Calculated properties

Formula  System  Functional  Remark  Result
amorphous oxide of In and Ga in the atomic ratio 2:1  In atom (bonded to 6 O at 2.10 to 2.33 Å), defect-free quenched configuration #4  r2SCAN  such values missed their lab check, which had only other elements; a learned potential made the glass  nuclear quadrupole interaction constant C_Q(¹¹⁵In) -149 MHz; quadrupole asymmetry parameter η 0.84
amorphous InGaZnO_x (In/Ga/Zn molar ratio 3/2/1)  In atom (bonded to 5 O; to 6 O without the defect; 3.59 Å from the defect) at an O vacancy with one H 3.5 Å away (charge -1; as H on metal; the missing O was bonded to 1 Ga and 3 Zn; the metals nearest to the vacant site are Zn at 1.5 Å, Ga at 1.7 Å, Zn at 2.0 Å, In at 3.3 Å and Ga at 3.5 Å)  r2SCAN  such values missed their lab check, which had only other elements; a learned potential made the glass; metals trap two of the electrons, and in HSE06 such forms are almost never as stable as charge +1; the sign means little, as η is near 1  nuclear quadrupole interaction constant C_Q(¹¹⁵In) 354 MHz; quadrupole asymmetry parameter η 0.98
amorphous oxide of In and Zn in the atomic ratio 2:1  In atom (bonded to 5 O; 2.88 Å from the defect) at an O vacancy holding two H (charge +2; as one H on metal and a hydroxyl; the missing O was bonded to 2 In and 2 Zn; nearest metals Zn at 2.2 Å, In at 2.2 Å, Zn at 2.3 Å, In at 2.6 Å and In at 2.9 Å)  r2SCAN  such values missed their lab check, which had only other elements; a learned potential made the glass; includes a lasting rearrangement of the glass  nuclear quadrupole interaction constant C_Q(¹¹⁵In) -295 MHz; quadrupole asymmetry parameter η 0.89
amorphous InGaZnO_x (In/Ga/Zn molar ratio 5/1/3)  In atom (bonded to 6 O at 2.02 to 2.55 Å), defect-free quenched configuration #5  r2SCAN  such values missed their lab check, which had only other elements; a learned potential made the glass  nuclear quadrupole interaction constant C_Q(¹¹⁵In) -200 MHz; quadrupole asymmetry parameter η 0.26
amorphous InGaZnO_x (In/Ga/Zn molar ratio 2/1/2)  In atom (with a share of the trapped electrons; neighbours O at 2.08, 2.13, 2.13 and 2.32 Å; H at 2.36 Å; nearest metal Ga at 2.78 Å; 2.23 Å from the defect) at an O vacancy with one H 2.2 Å away (charge -1; as H on metal; the missing O was bonded to 3 In and 1 Ga; the metals nearest to the vacant site are Ga at 1.6 Å, In at 2.2 Å, In at 2.5 Å, In at 2.5 Å and Ga at 3.4 Å)  HSE06 on r2SCAN geometries  such values missed their lab check, which had only other elements; a learned potential made the glass; it may ionize in a larger cell; metals trap two of the electrons, and in HSE06 such forms are almost never as stable as charge +1  nuclear quadrupole interaction constant C_Q(¹¹⁵In) 207 MHz; quadrupole asymmetry parameter η 0.64
amorphous oxide of In and Ga in the atomic ratio 3:1  In atom (bonded to 4 O; 2.73 Å from the defect) at an O vacancy holding two H (charge +2; as one H on metal and a hydroxyl; the missing O was bonded to 3 In and 1 Ga; nearest metals Ga at 2.0 Å, In at 2.1 Å, In at 2.2 Å, In at 2.4 Å and In at 3.6 Å)  r2SCAN  such values missed their lab check, which had only other elements; a learned potential made the glass  nuclear quadrupole interaction constant C_Q(¹¹⁵In) 194 MHz; quadrupole asymmetry parameter η 0.89
In2O3 in the amorphous state  In atom (bonded to 6 O; 3.50 Å from the defect) at interstitial H (charge -1; as H on metal; nearest metals In at 1.9 Å, In at 2.8 Å, In at 2.8 Å, In at 3.1 Å and In at 3.5 Å)  LAK on r2SCAN geometries  such values missed their lab check, which had only other elements; a learned potential made the glass; usually not the lowest form at this charge  nuclear quadrupole interaction constant C_Q(¹¹⁵In) 128 MHz
amorphous InGaZnO_x (In/Ga/Zn molar ratio 4/1/1)  In atom (with a share of the trapped electrons; neighbours O at 2.01, 2.16 and 2.19 Å; nearest metal In at 2.74 Å; 4.03 Å from the defect) at interstitial H (charge -1; as a hydroxyl; nearest metals In at 2.6 Å, In at 2.7 Å, In at 2.7 Å, In at 3.0 Å and In at 3.1 Å)  LAK on r2SCAN geometries  such values missed their lab check, which had only other elements; a learned potential made the glass; it may ionize in a larger cell; metals trap two of the electrons, and in HSE06 such forms are almost never as stable as charge +1  nuclear quadrupole interaction constant C_Q(¹¹⁵In) -447 MHz; quadrupole asymmetry parameter η 0.33